r2SCAN run on corundum (Al2O3), Au(Al) center, charge +2 finished: interatomic separation r(Au-O) for the 3 O atoms closest to Au = 1.98 Å, Au–O stretching force constant for the 3 nearest O neighbors = 17.6 eV/Å², Au–O distance (4th to 6th nearest O atoms) = 2.00 Å, bond-stretching force constant k between Au and its 4th through 6th closest O atoms = 15.2 eV/Å²